## one Mo atom adsorbed on O-covered TiN(111) (1 ML O at the positions of the next N plane)
r2SCAN+rVV10 results
remark: an idealized termination
nearest O neighbor distance at the minimum-energy binding site: 1.98 Å
Δz from the clean surface's topmost atom, at the most stable binding site: 0.93 Å
Bader charge at the lowest-energy site: 1.15 e
abs(μ_spin) on the adatom (Hirshfeld, lowest site): 0.00 μ_B

## Pt adatom on O-covered Pt(111) (θ = 0.25 ML)
r2SCAN+rVV10 results
remark: the program warned about an electronic state; the added element's arrangement is assumed
dTS(ad–O), shortest, lowest-barrier hop: 2.16 Å
Δz from the clean surface's topmost atom, at the saddle point of the hop with the lowest activation energy: 0.75 Å
QTAIM (Bader) charge at the saddle point of the lowest-barrier hop: 0.21 e
magnitude of the adatom's Hirshfeld magnetic moment (spin only) at the easiest hop's transition state: 0.00 μ_B